First-principles data

* Co₂Pd₂GeSi₃ (Pm): SevenNet-0 (machine-learned potential) formation energy from the elements -0.55 eV atom⁻¹
* PdCuInBi (P3m1): PBEsol formation energy from the elements -0.17 eV atom⁻¹
* BiSbSeTe₂, ultrathin sheet: optB86b-vdW (remark: doubtful: it includes the strain energy of another functional's geometry) formation energy from the elements -0.17 eV atom⁻¹
* ordered Hg₀.₅Mg₀.₅Se (P6₃mc): PBEsol formation energy from the elements -0.69 eV atom⁻¹
* Ga3AlN2SbP (Pm), 2 + 2 superlattice: LDA formation energy from the elements -0.36 eV atom⁻¹
* Ti₂NbVCr₂N₆ (P3m1), 1 + 1 superlattice: PET-OMat-S (machine-learned potential) formation energy from the elements -1.06 eV atom⁻¹
* In2B2N2SbAs (R3m), 1 + 1 superlattice: PBE formation energy from the elements 0.05 eV atom⁻¹
* Mn2Cd2AsPI2 (P3m1), 1 + 1 superlattice: PBEsol (remark: doubtful: it includes the strain energy of another functional's geometry) formation energy from the elements -0.08 eV atom⁻¹
* infinite-layer CaFeO₂ (P4/mmm): PBEsol formation energy from the elements -2.10 eV atom⁻¹
* MgZnCd₂Te₄ (Pmm2), 1 + 1 superlattice: PBEsol formation energy from the elements -0.49 eV atom⁻¹
* Pb2Sn2TeSSe2 (P4/mmm), 1 + 1 superlattice: rev-vdW-DF2 formation energy from the elements -0.51 eV atom⁻¹
* CoNiGe₄ (P4/mmm): PET-OMat-S (machine-learned potential) formation energy from the elements -0.16 eV atom⁻¹